Simulation summary

[revPBE] CaMg₄Y (P6̄m2): DOS near EF (about ±0.4 eV) = 0.820 states/eV per atom